DFT results

According to r²SCAN, Cs2RbYF6 in Fm-3m has a computed minimum direct energy gap of 7.242 eV.
According to RPBE, rock-salt PbTe in Fm-3m has a computed minimum direct energy gap of 0.735 eV. Experiment gives it a smallest direct gap of 0.32 eV (rocksalt, 300 K, direct).
According to HSE06@PBE, HgAl2S4 in I-4 has a computed minimum direct energy gap of 3.219 eV.
According to HSEsol, a freestanding sheet of ordered Mo<sub>0.25</sub>W<sub>0.75</sub>Se<sub>2</sub> has a computed minimum direct energy gap of 2.089 eV.
According to r²SCAN, TaPO<sub>5</sub> in C2/c, no. 15 (under biaxial strain of -3.6% in the (100) plane) has a computed minimum direct energy gap of 4.250 eV.
At the PBE0@PBE level, 4H-ZnSe (+3.6% biaxial (0001) strain at constant perpendicular cell length) shows a computed minimum direct energy gap of 2.743 eV. When unstrained ZnSe (F-43m) is measured, the band gap is 2.71 eV (298 K).
At the r2SCAN+D3(BJ) level, 4H-SnS<sub>2</sub> in P6<sub>3</sub>mc, no. 186 shows a computed minimum direct energy gap of 1.751 eV. Measurements on SnS2 (CdI2 type (C6), P-3m1) find a smallest direct gap of 2.88 eV (direct transition, optical absorption).
At the GGA-PBEsol level, Ga5AlAs6 in P3m1 shows a computed minimum direct energy gap of 0.208 eV.
According to GLLB-SC, ordered Mg<sub>0.5</sub>Cd<sub>0.5</sub>Te in P3m1, no. 156 (at a pressure of 2 GPa) has a computed minimum direct energy gap of 2.558 eV.
At the GGA-PBEsol level, ordered CuI<sub>0.25</sub>Cl<sub>0.75</sub> in P-43m, no. 215 shows a computed minimum direct energy gap of 0.573 eV.
According to optB88-vdW, ordered MoS<sub>0.75</sub>Te<sub>1.25</sub> in Cm, no. 8 has a computed minimum direct energy gap of 0.780 eV.
According to GGA-PBEsol, TaSbO<sub>5</sub> in I4mm, no. 107 (at a pressure of 5 GPa) has a computed minimum direct energy gap of 2.208 eV.
According to HSE06@PBE, a sheet of Hg3AsSe4I (+1% biaxial strain in its plane) has a computed minimum direct energy gap of 2.698 eV.
At the HSE03 level, ordered Hf<sub>0.5</sub>Zr<sub>0.5</sub>SnS<sub>4</sub> in C2/m, no. 12 shows a computed minimum direct energy gap of 1.010 eV.
According to PBE0@PBE, Ga2AlSb3 in Imm2 (at 6 GPa) has a computed minimum direct energy gap of 2.216 eV.
According to HSE06+D3(BJ)-ATM, LaAsO<sub>4</sub> in I4<sub>1</sub>/amd, no. 141 (at a pressure of 16 GPa) has a computed minimum direct energy gap of 6.584 eV.